Computed values

BaSb$_{3}$ (C2/m) by r2SCAN+rVV10 (remark: without LO-TO splitting) → top zone-centre optical mode 168 cm^-1
NaZnMoO4(OH) (Pnma) by r²SCAN (remark: without LO-TO splitting) → top zone-centre optical mode 3512 cm^-1
CuCoPdO4 (Imma) by r2SCAN+U (remark: without LO-TO splitting) → top zone-centre optical mode 627 cm^-1
Er$_{2}$Cs$_{3}$I$_{9}$ (P6$_{3}$/mmc) by r2SCAN+rVV10 (remark: without LO-TO splitting) → top zone-centre optical mode 166 cm^-1
As2Te2S (R-3m) by r2SCAN+rVV10 (remark: without LO-TO splitting) → top zone-centre optical mode 232 cm^-1
NaH$_{6}$TeO$_{6}$F (R3) by r2SCAN+rVV10 (remark: without LO-TO splitting) → top zone-centre optical mode 3248 cm^-1
VMn$_{2}$O$_{5}$ (C2/c) by r2SCAN+U (remark: without LO-TO splitting) → top zone-centre optical mode 882 cm^-1
SrF$_{2}$ (P$\bar{6}$2m) by r²SCAN (remark: without LO-TO splitting) → top zone-centre optical mode 392 cm^-1; vs lab value: SrF2 (fluorite, Fm-3m): highest zone-centre phonon = 383 cm⁻¹ (300 K)